First-principles data

| Crystal | Space group | Case | Theory | Surface energy σ [J/m²] |
|---|---|---|---|---|
| (CO2)(TeF6)2 | C2/m | (010) surface | r2SCAN+rVV10 | 0.1 |
| IrTa7Nb7ReO40 | No. 8 | (010) surface plane | r2SCAN meta-GGA | 1.2 |